Computed values

* clean TiN(100) vs. a-SiO2 with 4.1 OH/nm², initial uptake of TiCl4 after the inhibitor bis(dimethylamino)dimethylsilane (100 Pa; a layer with a one-molecule gap in each cell wherever it stays), P_prec = 10 Pa: transition-state theory on optB88-vdW//r2SCAN+rVV10 (no better than guessing on published processes) (remark: r2SCAN+rVV10 missed its lab check on sticking probabilities; first steps on ideal surfaces, not a film's selectivity; one patch of a glass that a learned potential made; the slab has a lower form; this approach missed its lab check on selectivity; uptake on SiO2 may be too high; uptake on TiN(100) may be too high) log10 of the uptake rate on TiN(100) over that on SiO2 at 150 °C 3.3, log10 of the uptake rate on TiN(100) over that on SiO2 at 250 °C 3.5, log10 of the uptake rate on TiN(100) over that on SiO2 at 350 °C 3.5